Calculated properties

Formula  Symmetry  Method  Remark  Result
Zr₂V₃Si₄ (102) surface  P2₁/c  r²SCAN  -  E_surf 2.4 J/m²
Zn3Mn9O16  P-4m2  HSE  the magnetic order is undecided  maximum on-site magnetic moment 4.05 μB; μ0M 0.19 T; energy of the lowest non-ferromagnetic order relative to the ferromagnetic state -55 meV per magnetic atom
La2ZnO4  Cmce  HSE  -  computed direct band gap 3.53 eV; computed Eg^SOC 3.53 eV; ρ 6.89 g cm⁻³; ΔE vs. competing phases 91 meV/atom
Sc₄HfN₄  R3̄m  r²SCAN  -  elongation of the Wulff shape 1; ECS flatness 1.116; Wulff area ratio A_{hkl}/A_total for the dominant form 81 %; area-weighted mean surface energy from the Wulff construction 1.45 J/m²; formation energy of a 5-nanometer particle -1.741 eV atom⁻¹